{"formula": "tetragonal AlAsS4", "sg": "I-4", "xc": "r2SCAN+rVV10", "E(VB) − E(VB−1) [eV]": 0.25}
{"formula": "Sr2CaAl2P4", "sg": "C2/m", "xc": "r2SCAN", "E(VB) − E(VB−1) [eV]": 0.39}
{"formula": "C18H14N2O4S", "sg": "P-1", "xc": "r2SCAN+rVV10", "E(VB) − E(VB−1) [eV]": 0.02}
{"formula": "orthorhombic Tl2HgCl3F", "sg": "Immm", "xc": "r2SCAN+rVV10", "E(VB) − E(VB−1) [eV]": 0.19}
{"formula": "RhPSe", "sg": "Pbca", "xc": "r2SCAN", "E(VB) − E(VB−1) [eV]": 0.05}
{"formula": "triclinic C13H14N2O", "sg": "P-1", "xc": "r2SCAN+rVV10", "E(VB) − E(VB−1) [eV]": 0.11}
{"formula": "Ba9Ca3Mo4N16", "sg": "P21", "xc": "r2SCAN", "E(VB) − E(VB−1) [eV]": 0.00}
{"formula": "monoclinic C13H14N2O4S2", "sg": "P2_1", "xc": "r2SCAN+rVV10", "E(VB) − E(VB−1) [eV]": 0.00}
{"formula": "PdSb2F12", "sg": "P-1", "xc": "r2SCAN+rVV10", "E(VB) − E(VB−1) [eV]": 0.72}
{"formula": "monoclinic Li2ScInO4", "sg": "P2/m", "xc": "r2SCAN", "E(VB) − E(VB−1) [eV]": 0.00}
{"formula": "trigonal K3Ag(SO4)2", "sg": "P-3m1", "xc": "r2SCAN", "E(VB) − E(VB−1) [eV]": 0.00}
{"formula": "triclinic ZnAuF5", "sg": "P-1", "xc": "r2SCAN", "E(VB) − E(VB−1) [eV]": 0.47}
{"formula": "monoclinic Tl2PbZrSe4", "sg": "C2/c", "xc": "r2SCAN+rVV10", "E(VB) − E(VB−1) [eV]": 0.84}
{"formula": "K2Sn2Ge2O7", "sg": "P-3m1", "xc": "r2SCAN", "E(VB) − E(VB−1) [eV]": 1.29}
{"formula": "monoclinic C14H12N4O3S", "sg": "P2_1", "xc": "r2SCAN+rVV10", "E(VB) − E(VB−1) [eV]": 0.00}
{"formula": "Ba2InSbO", "sg": "P21/m", "xc": "r2SCAN+rVV10", "E(VB) − E(VB−1) [eV]": 0.93}